Calculations on Hf2Cr3Fe (R-3m) (spin polarization neglected) with PBE yield a K_0 of 195 GPa. Calculations on NaMnCl4 (R-3) with r2SCAN+U yield a theoretical smallest valence-to-conduction band separation at the same k-point of 1.46 eV.